DFT results

Q: What does r2SCAN+rVV10 give for B-terminated ScB<sub>2</sub>(11−21) (aluminium diboride structure) covered by Bi(0001)?
A: The ideal work of separation (W<sub>sep</sub>) is 0.98 J m-2, the adhesion energy W<sub>ad</sub> (capped at twice the metal's surface energy) is 0.62 J m-2, the Young contact angle θ<sub>Y</sub> is 0 degrees and the interfacial distance is 2.07 Å.

Task: estimate the r2SCAN+rVV10 result for TiN(001) (rock salt structure) covered by Ru(0001).
Answer: ideal work of separation (W<sub>sep</sub>) 2.82 J m-2, adhesion energy W<sub>ad</sub> (capped at twice the metal's surface energy) 2.82 J m-2, Young contact angle θ<sub>Y</sub> 98 degrees and interfacial distance 2.16 Å